formula & symmetry & system & experimental value & method & remark & result \\
\hline
PdTl2Br2Cl4 & I4/mmm & (100) surface, 6.9 Å film & - & PET-MAD-S 1.6 (machine-learned potential) & - & surface energy per unit area 0.12 J/m² \\
Ba2SrPd & Immm & - & - & r2SCAN & - & lattice parameter along the a axis 4.632 Å; unit-cell edge length b 6.156 Å; cell length c 13.73 Å \\
manganese & Pm-3n & (001) slab, 11.5 Å thick film & bulk Mn (β, P4132): band gap 0 eV (metallic, no gap) & PBEsol & doubtful & calculated energy band gap 0.00 eV \\
Au$_2$In$_3$P$_4$Sb & Cm & - & - & TM & - & density of states N(E) averaged over approximately E$_F$ ± 0.4 eV 0.458 states/eV per atom \\